First-principles data

Formula, Space group, System, Method, Remark, Result
Ag2MgSnS4, I-4, p-type transport, r2SCAN + spin-orbit coupling, "The undoped crystal's own electrons and holes change the coefficient by 10 μV/K or more up to 10¹⁸ per cm³ at 900 K, and the second set's often at heavier doping and lower temperature too. Those values hang on the gap, and on giving electrons and holes the same relaxation time. r2SCAN usually makes a gap too narrow. HSE06 gives these bands a gap of 1.94 eV", "S (600 K, doping 1e+18 cm⁻³) 703 μV K⁻¹; S (600 K, doping 1e+19 cm⁻³) 506 μV K⁻¹; S (600 K, doping 1e+20 cm⁻³) 314 μV K⁻¹; S (600 K, doping 1e+21 cm⁻³) 151 μV K⁻¹"
RbNbB2O6, Pmn21, holes, r2SCAN + spin-orbit coupling, -, "S (600 K, doping 1e+18 cm⁻³) 769 μV K⁻¹; S (600 K, doping 1e+19 cm⁻³) 570 μV K⁻¹; S (600 K, doping 1e+20 cm⁻³) 372 μV K⁻¹; S (600 K, doping 1e+21 cm⁻³) 172 μV K⁻¹"
Ca4GeP4, P42/nmc, p-type transport, r2SCAN + spin-orbit coupling, "The undoped crystal's own electrons and holes change the coefficient by 10 μV/K or more up to 10¹⁹ per cm³ at 600 K and up to 10²⁰ at 900 K, and the second set's often at heavier doping and lower temperature too. Those values, of which some even have their sign reversed, hang on the gap, and on giving electrons and holes the same relaxation time. r2SCAN usually makes a gap too narrow. HSE06 gives these bands a gap of 0.79 eV", "S (600 K, doping 1e+18 cm⁻³) 41 μV K⁻¹; S (600 K, doping 1e+19 cm⁻³) 425 μV K⁻¹; S (600 K, doping 1e+20 cm⁻³) 272 μV K⁻¹; S (600 K, doping 1e+21 cm⁻³) 108 μV K⁻¹"
Ru2Ge3, P-4c2, electron transport, HSE06 + spin-orbit coupling, -, "S (600 K, doping 1e+18 cm⁻³) -743 μV K⁻¹; S (600 K, doping 1e+19 cm⁻³) -578 μV K⁻¹; S (600 K, doping 1e+20 cm⁻³) -380 μV K⁻¹; S (600 K, doping 1e+21 cm⁻³) -183 μV K⁻¹"
InOF, Fddd, electron transport, HSE06 + spin-orbit coupling, -, "S (600 K, doping 1e+18 cm⁻³) -419 μV K⁻¹; S (600 K, doping 1e+19 cm⁻³) -227 μV K⁻¹; S (600 K, doping 1e+20 cm⁻³) -77 μV K⁻¹"
RbF·H2O, Pnma, electrons, r2SCAN + spin-orbit coupling, -, "S (600 K, doping 1e+18 cm⁻³) -496 μV K⁻¹; S (600 K, doping 1e+19 cm⁻³) -300 μV K⁻¹; S (600 K, doping 1e+20 cm⁻³) -125 μV K⁻¹"
Cd4ZnS5, R3m, holes, HSE06 + spin-orbit coupling, -, "S (600 K, doping 1e+18 cm⁻³) 654 μV K⁻¹; S (600 K, doping 1e+19 cm⁻³) 457 μV K⁻¹; S (600 K, doping 1e+20 cm⁻³) 267 μV K⁻¹; S (600 K, doping 1e+21 cm⁻³) 118 μV K⁻¹"
WMo3Se8, P-6m2, holes, r2SCAN + spin-orbit coupling, "The undoped crystal's own electrons and holes change the coefficient by 10 μV/K or more up to 10¹⁸ per cm³ at 900 K, and the second set's often at heavier doping and lower temperature too. Those values hang on the gap, and on giving electrons and holes the same relaxation time. r2SCAN usually makes a gap too narrow", "S (600 K, doping 1e+18 cm⁻³) 589 μV K⁻¹; S (600 K, doping 1e+19 cm⁻³) 391 μV K⁻¹; S (600 K, doping 1e+20 cm⁻³) 200 μV K⁻¹; S (600 K, doping 1e+21 cm⁻³) 74 μV K⁻¹"
AlGeTe3, P-31m, electrons, r2SCAN + spin-orbit coupling, "The undoped crystal's own electrons and holes change the coefficient by 10 μV/K or more up to 10¹⁸ per cm³ at 900 K, and the second set's often at heavier doping and lower temperature too. Those values hang on the gap, and on giving electrons and holes the same relaxation time. r2SCAN usually makes a gap too narrow. HSE06 gives these bands a gap of 1.39 eV", "S (600 K, doping 1e+18 cm⁻³) -658 μV K⁻¹; S (600 K, doping 1e+19 cm⁻³) -461 μV K⁻¹; S (600 K, doping 1e+20 cm⁻³) -274 μV K⁻¹; S (600 K, doping 1e+21 cm⁻³) -111 μV K⁻¹"
Ca2Ge, Pnma, electron transport, r2SCAN + spin-orbit coupling, "The undoped crystal's own electrons and holes change the coefficient by 10 μV/K or more up to 10¹⁸ per cm³ at 600 K and up to 10¹⁹ at 900 K, and the second set's often at heavier doping and lower temperature too. Those values hang on the gap, and on giving electrons and holes the same relaxation time. r2SCAN usually makes a gap too narrow. HSE06 gives these bands a gap of 0.74 eV", "S (600 K, doping 1e+18 cm⁻³) -487 μV K⁻¹; S (600 K, doping 1e+19 cm⁻³) -306 μV K⁻¹; S (600 K, doping 1e+20 cm⁻³) -161 μV K⁻¹; S (600 K, doping 1e+21 cm⁻³) -80 μV K⁻¹"
WSb2O6, P-1, p-type transport, HSE06 + spin-orbit coupling, -, "S (600 K, doping 1e+18 cm⁻³) 688 μV K⁻¹; S (600 K, doping 1e+19 cm⁻³) 490 μV K⁻¹; S (600 K, doping 1e+20 cm⁻³) 294 μV K⁻¹; S (600 K, doping 1e+21 cm⁻³) 115 μV K⁻¹"
C4H5LiO2, C2/c, electrons, r2SCAN + spin-orbit coupling, "The electrons are so heavy that they may hop rather than move in bands, which the calculation assumes", "S (600 K, doping 1e+18 cm⁻³) -784 μV K⁻¹; S (600 K, doping 1e+19 cm⁻³) -585 μV K⁻¹; S (600 K, doping 1e+20 cm⁻³) -386 μV K⁻¹; S (600 K, doping 1e+21 cm⁻³) -182 μV K⁻¹"
cubic Hf3N4, I-43d, electrons, r2SCAN + spin-orbit coupling, -, "S (600 K, doping 1e+18 cm⁻³) -528 μV K⁻¹; S (600 K, doping 1e+19 cm⁻³) -331 μV K⁻¹; S (600 K, doping 1e+20 cm⁻³) -150 μV K⁻¹; S (600 K, doping 1e+21 cm⁻³) -44 μV K⁻¹"
InAl3Te4, P63mc, electron transport, HSE06 + spin-orbit coupling, -, "S (600 K, doping 1e+18 cm⁻³) -625 μV K⁻¹; S (600 K, doping 1e+19 cm⁻³) -428 μV K⁻¹; S (600 K, doping 1e+20 cm⁻³) -239 μV K⁻¹; S (600 K, doping 1e+21 cm⁻³) -91 μV K⁻¹"
Cu2CdO4, I41/amd, electron transport, r2SCAN + spin-orbit coupling, "The undoped crystal's own electrons and holes change the coefficient by 10 μV/K or more up to 10¹⁸ per cm³ at 600 K and up to 10¹⁹ at 900 K, and the second set's often at heavier doping and lower temperature too. Those values hang on the gap, and on giving electrons and holes the same relaxation time. r2SCAN usually makes a gap too narrow. HSE06 gives these bands a gap of 2.40 eV", "S (600 K, doping 1e+18 cm⁻³) -651 μV K⁻¹; S (600 K, doping 1e+19 cm⁻³) -556 μV K⁻¹; S (600 K, doping 1e+20 cm⁻³) -360 μV K⁻¹; S (600 K, doping 1e+21 cm⁻³) -171 μV K⁻¹"
Ca3GeO, Pnma, p-type transport, HSE06 + spin-orbit coupling, -, "S (600 K, doping 1e+18 cm⁻³) 475 μV K⁻¹; S (600 K, doping 1e+19 cm⁻³) 286 μV K⁻¹; S (600 K, doping 1e+20 cm⁻³) 137 μV K⁻¹; S (600 K, doping 1e+21 cm⁻³) 51 μV K⁻¹"